r2SCAN with HSE06 band edges run on Cu2Al2TeSe3 in C2, Co on Cu's site (remark: further charges may be stable) finished: zero phonon line (electron capture at charge +1) = 1.18 eV, relaxation energy (electron capture at charge +1) = 0.18 eV, mean phonon energy (electron capture at charge +1) = 29 meV, lower bound on the Huang Rhys factor (electron capture at charge +1) = 6.2, classical barrier to nonradiative capture (electron capture at charge +1) = 1.43 eV, emission peak if radiative (electron capture at charge +1) = 1.01 eV
r2SCAN with HSE06 band edges run on AgCu₂PS₄ in I4̄2m, Hᵢ finished: zero phonon line (hole capture at charge 0) = 1.69 eV, relaxation energy (hole capture at charge 0) = 0.53 eV, mean phonon energy (hole capture at charge 0) = 23 meV, lower bound on the Huang Rhys factor (hole capture at charge 0) = 22.8, classical barrier to nonradiative capture (hole capture at charge 0) = 0.64 eV, emission peak if radiative (hole capture at charge 0) = 1.16 eV
r2SCAN with HSE06 band edges run on beta-AgVO3 in Cm, W on V's site, site 2a at 0.42 0 0.64 (remark: further charges may be stable) finished: zero phonon line (hole capture at charge 0) = 2.34 eV, relaxation energy (hole capture at charge 0) = 0.54 eV, mean phonon energy (hole capture at charge 0) = 72 meV, lower bound on the Huang Rhys factor (hole capture at charge 0) = 7.5, classical barrier to nonradiative capture (hole capture at charge 0) = 1.50 eV, emission peak if radiative (hole capture at charge 0) = 1.80 eV
r2SCAN with HSE06 band edges run on In₂(CN₂)₃ in R3̄c, N_In finished: zero phonon line (hole capture at charge -1) = 1.88 eV, relaxation energy (hole capture at charge -1) = 0.80 eV, mean phonon energy (hole capture at charge -1) = 104 meV, classical barrier to nonradiative capture (hole capture at charge -1) = 0.37 eV, emission peak if radiative (hole capture at charge -1) = 1.08 eV, emission width at 300 K (hole capture at charge -1) = 0.69 eV